Simulation summary

Calculations on a LiSr3AlSb2Se2(10-14) slab [R3m, rhombohedral] with r2SCAN+rVV10 (remark: may be polar) yield a surface energy of 0.70 J/m².
With r2SCAN+D4, we obtain for a Ti2Nb4N3I2Cl4(001) slab [C2/m, monoclinic] a surface energy of 0.10 J/m².
Calculations on the (01-12) surface of Zr3C [P-3m1] with r2SCAN+rVV10 yield a surface energy of 1.80 J/m².
With r2SCAN+rVV10, we obtain for the (111) surface of Ba4P2S [Cc] (remark: may be polar) a surface energy of 0.69 J/m².
With r2SCAN meta-GGA, we obtain for an Y6Pt7Ag(10-10) slab [R-3, rhombohedral] a surface energy of 1.21 J/m².
With r2SCAN+rVV10, we obtain for a Cs2HfTe3(101) slab [Cmcm, orthorhombic] a surface energy of 0.31 J/m².
Calculations on a Be8Ge8BiP15(1-14) slab [P1, triclinic] with r2SCAN meta-GGA yield a surface energy of 0.99 J/m².
With r2SCAN+rVV10, we obtain for a HfW2O2Se4(0001) slab [P-3m1, trigonal] a surface energy of 0.20 J/m².
Calculations on a Mg11HfBeSi11As24(100) slab [P1, triclinic] with r2SCAN meta-GGA (remark: may be polar) yield a surface energy of 0.88 J/m².
Calculations on a Ni5PtZn2(110) slab [I4/mmm, tetragonal] with r2SCAN meta-GGA yield a surface energy of 2.03 J/m².
With r2SCAN meta-GGA, we obtain for a Ca3InO(110) slab [Pm-3m, cubic] a surface energy of 0.89 J/m².
Calculations on a ScInTeO6(01-11) slab [P321, trigonal] with r2SCAN meta-GGA (remark: may be polar) yield a surface energy of 1.35 J/m².
With r2SCAN meta-GGA, we obtain for the (101) surface of LuOF [P4/nmm] a surface energy of 0.87 J/m².
Calculations on a Li4Ca4Si2S5(0001) slab [R-3m, rhombohedral] with r2SCAN meta-GGA yield a surface energy of 0.39 J/m².
Calculations on the (100) surface of Sc5CoGa2 [Pbam] with r2SCAN meta-GGA yield a surface energy of 1.27 J/m².
With r2SCAN+rVV10, we obtain for an ordered As2Se1.5S1.5(102) slab [Cm, monoclinic] a surface energy of 0.25 J/m².
With r2SCAN+rVV10, we obtain for a HfGe7Se16(111) slab [P-4, tetragonal] a surface energy of 0.50 J/m².
Calculations on the (10-12) surface of Be8BCl3F16 [P6/m] with r2SCAN meta-GGA yield a surface energy of 0.33 J/m².
Calculations on a SrLa2Co2ThO8(103) slab [P4/mmm, tetragonal] with r2SCAN meta-GGA yield a surface energy of 0.94 J/m².
Calculations on a LiBaSb(11-20) slab [P63/mmc, hexagonal] with r2SCAN+rVV10 yield a surface energy of 0.72 J/m².
Calculations on a LiSn2Te3(0001) slab [P-3m1, trigonal] with r2SCAN+rVV10 yield a surface energy of 0.39 J/m².
With r2SCAN meta-GGA, we obtain for a La2Mn3O9(20-1) slab [C2/m, monoclinic] (remark: may be polar) a surface energy of 1.27 J/m².
Calculations on a BiMgSbO6(210) slab [P42nm, tetragonal] with r2SCAN meta-GGA (remark: may be polar) yield a surface energy of 1.29 J/m².
Calculations on a Sc2Co3Al(11-22) slab [P63/mmc, hexagonal] with r2SCAN meta-GGA yield a surface energy of 1.95 J/m².
Calculations on a Ca2MgTe3(10-1) slab [C2/m, monoclinic] with r2SCAN+rVV10 yield a surface energy of 0.42 J/m².
With r2SCAN+rVV10, we obtain for a Dy15Mg2I16Cl31(101) slab [P1, triclinic] (remark: perhaps lowered by a distortion) a surface energy of 0.19 J/m².
With r2SCAN meta-GGA, we obtain for a Li3Hf2ZrIr3Si3(11-20) slab [P3m1, trigonal] a surface energy of 1.83 J/m².
Calculations on a SrZr2N3(20-21) slab [P63mc, hexagonal] with r2SCAN meta-GGA yield a surface energy of 1.47 J/m².
Calculations on a CaAu3Ga4(101) slab [P4/mmm, tetragonal] with r2SCAN+rVV10 yield a surface energy of 1.09 J/m².
With r2SCAN+rVV10, we obtain for a RbSiH2F3(01-18) slab [R3m, rhombohedral] a surface energy of 0.13 J/m².
Calculations on a Ca2Cu2Ga(110) slab [Immm, orthorhombic] with r2SCAN meta-GGA yield a surface energy of 0.80 J/m².
With r2SCAN+rVV10, we obtain for a Cs2W3O8F4(001) slab [C2, monoclinic] a surface energy of 0.24 J/m².